DFT results

Calculations on Ca3Cd2In (space group Cmmm) with DFT-r2SCAN yield a computed band gap Eg of 0.00 eV.

Calculations on Cu4Au3In (space group Pmma) with DFT-r2SCAN yield a 5p-projected electron count per In site in the occupied bands of 2.7 and a centroid of the occupied In 5p PDOS (EF = 0) of -3.99 eV.

With DFT-HSE06, we obtain for Sr2Pt2Sn (space group C2/c) a computed band gap Eg of 0.00 eV.

With DFT-r2SCAN, we obtain for Y4As2PS (space group P2/m) a color coordinate L* of 61, an a* of -2, a b* of -4 and a chroma in the CIE L*a*b* colour space of 4.

With DFT-r2SCAN, we obtain for Sc2SiP (space group Cmcm) a formation enthalpy of -1.27 eV/atom.

With DFT-r2SCAN, we obtain for WIr5Ga4 (space group P4/mmm) an interband ε2 at 3 eV of 15 and an interband ε2 at 5 eV of 9.2.

Calculations on AuNbS2 (space group P-6m2) with DFT-r2SCAN yield an average volume of gold atoms by Bader partitioning of 23.4 Å^3, an average volume of niobium atoms by Bader partitioning of 13.2 Å^3 and an average volume of sulfur atoms by Bader partitioning of 19.3 Å^3.

With DFT-r2SCAN, we obtain for La7Os4C9 (space group C2/m) a bulk modulus of 108 GPa.

Calculations on Y3Pt8Au (space group R3m) with DFT-r2SCAN yield a ρλ figure of merit along the worst transport axis of 15.6 ×10⁻¹⁶ Ω m².

With DFT-r2SCAN, we obtain for Au5As3 (space group Amm2) a 5d-projected electron count per Au site in the occupied bands of 9.6, a centroid of the occupied Au 5d PDOS (EF = 0) of -4.41 eV, a 4s-projected electron count per As site in the occupied bands of 1.8, a centroid of the occupied As 4s PDOS (EF = 0) of -11.03 eV, a 4p-projected electron count per As site in the occupied bands of 3.4 and a centroid of the occupied As 4p PDOS (EF = 0) of -3.93 eV.

With r2SCAN+rVV10, we obtain for Cs2Pa2USe6 (space group C2/m) a μ0M of 0.18 T and an electron spin polarisation at εF of 100 %.

With DFT-r2SCAN, we obtain for Sr2Pd4ZnAs3 (space group P-4m2) a bandwidth of hyperbolic dispersion of 0.00 eV and a mean imaginary part of the interband dielectric function from 800 to 2500 nm of 25.

Calculations on K3YAs2O6 (space group P-3m1) with DFT-HSE06 yield a computed minimum vertical gap between the valence and conduction bands of 5.11 eV and a computed Eg^SOC of 4.74 eV.

With DFT-r2SCAN, we obtain for Mg3ZrZn4 (space group P4/mmm) an interband ε2 at 0.5 eV of 25, an interband ε2 at 0.75 eV of 31, an interband ε2 at 1 eV of 33, an interband ε2 at 1.25 eV of 37, an interband ε2 at 1.5 eV of 33 and an interband ε2 at 2 eV of 22.

Calculations on Cs2NaIrF6 (space group Fm-3m) with r2SCAN + spin-orbit coupling yield a spin-orbit splitting energy Δ0 of the valence band of 0.75 eV, a magnitude of the valence-band spin splitting of 0.00 meV, a valence-band spin-splitting coefficient α of 0.00 eV Å, an energy separation of the spin-split conduction bands of 0.00 meV and a linear spin-splitting coefficient of the conduction band of 0.00 eV Å.

With r2SCAN+rVV10, we obtain for Fr3Ag3As2 (space group R-3m) an average volume of francium atoms by Bader partitioning of 40.7 Å^3, an average volume of silver atoms by Bader partitioning of 26.4 Å^3 and an average volume of arsenic atoms by Bader partitioning of 33.8 Å^3.

With r2SCAN+rVV10, we obtain for Rb3LaU2S6 (space group C2/m) a 5f-projected electron count per U site in the occupied bands of 3.1, a centroid of the occupied U 5f PDOS (E_VBM = 0) of -0.45 eV, a 3p-projected electron count per S site in the occupied bands of 4.8 and a centroid of the occupied S 3p PDOS (E_VBM = 0) of -3.73 eV.

With r2SCAN + spin-orbit coupling, we obtain for ZnGaON (space group Pmc21) a r2SCAN band gap with spin-orbit coupling of 0.80 eV.

Calculations on MgCd2O3 (space group Cmc21) with r2SCAN shifted to the HSE06 gap yield a long-wavelength refractive index of 1.96, an electronic dielectric constant of 3.86, a refractive index at 589 nm of 2.14, a zero-frequency electronic birefringence Δn(0) of 0.005, a Δn(589 nm) of 0.023 and an absorption threshold for vertical transitions at α = 1 μm⁻¹ of 2.29 eV.

Calculations on C18H12N2O (space group Pc) with r2SCAN+rVV10 yield a principal EFG component Vzz at the O site of -14.6 ×10²¹ V/m², an asymmetry parameter η of the O EFG tensor of 0.31, an O quadrupolar coupling constant CQ (absolute value) of 9.05 MHz and an O NQR frequency ν_NQR (highest line) of 2.67 MHz.

Calculations on GdNiB5O10 (space group P21/c) with DFT-HSE06 yield a largest absolute integrated magnetization in any Gd atomic sphere of 6.87 μB and a largest absolute integrated magnetization in any Ni atomic sphere of 1.74 μB.

Calculations on TiPt6Sb (space group P4/mmm) with DFT-r2SCAN yield a bulk modulus of 222 GPa.

With DFT-r2SCAN, we obtain for Hf3Fe5P4 (space group Pm) a Hf 5d contribution to N(EF) in states per eV per Hf atom of 0.28, a Fe 3d contribution to N(EF) in states per eV per Fe atom of 0.69 and a P 3p contribution to N(EF) in states per eV per P atom of 0.067.

Calculations on CaBi2O4 (space group R3m) with DFT-r2SCAN yield a mean Bader effective charge QB of Ca of 1.60 e, a mean Bader effective charge QB of Bi of 1.85 e and a mean Bader effective charge QB of O of -1.33 e.

With DFT-r2SCAN, we obtain for antimony-121 Mössbauer spectra of MgAu2Sb (space group P4/mmm) a Sb isomer shift relative to InSb of -2.47 mm/s, an eQV_zz(Sb) of 11.84 mm/s, a principal EFG component Vzz at the Sb site of -27.0 ×10²¹ V/m² and an asymmetry parameter η of the Sb EFG tensor of 0.03.

With DFT-r2SCAN, we obtain for WNi2RhPt (space group P21/m) a minimum tungsten–nickel bond distance d_min of 2.45 Å, a minimum nickel–rhodium bond distance d_min of 2.55 Å and a minimum nickel–platinum bond distance d_min of 2.57 Å.

Calculations on In4SeS3 (space group Pmn2_1) with r2SCAN+rVV10 (remark: elastically unstable) yield an elastic tensor component C44 of -6.6 GPa, an elastic tensor component C55 of 8.3 GPa and an elastic tensor component C66 of -8.8 GPa.

With DFT-r2SCAN, we obtain for BaZn(BO3)F (space group P-6) a shear elastic modulus of 32.1 GPa, a modulus of elasticity in tension of 86.2 GPa, a Poisson's ratio ν of 0.34, a density ρ of 4.89 g/cm³, a hydrostatic bulk modulus of 91.4 GPa and an elastic anisotropy index Aᵁ of 0.36.

With DFT-r2SCAN, we obtain for Rh2Te (space group P-62m) a minimum rhodium–tellurium bond distance d_min of 2.53 Å.

With DFT-r2SCAN, we obtain for La2NiPd (space group P2_1/m) an absorption cross section per particle volume (C_abs/V) for a small sphere immersed in water, 400 to 700 nm of 17 μm²/μm³ and an absorption cross section per particle volume (C_abs/V) for a small sphere immersed in water, 700 to 1350 nm of 6.4 μm²/μm³.

Calculations on CrNi15Cu4 (space group P4/mmm) with DFT-r2SCAN yield a principal EFG component Vzz at the Cr site of 1.08 ×10²¹ V/m², an asymmetry parameter η of the Cr EFG tensor of 0.00, a Cr quadrupolar coupling constant CQ (absolute value) of 3.91 MHz and a Cr NQR frequency ν_NQR (highest line) of 1.96 MHz.

Calculations on YNi4Cu (space group Cmmm) with DFT-r2SCAN (remark: metallic, and in good metals electrons carry most of the heat) yield a K/μ of 2.19, a longitudinal sound velocity of 5.59 km/s, a shear-wave speed cs of 2.97 km/s, an average elastic wave velocity vm of 3.32 km/s, a Debye temperature TD of 416 K and a minimum lattice thermal conductivity of 1.1 W/(m K).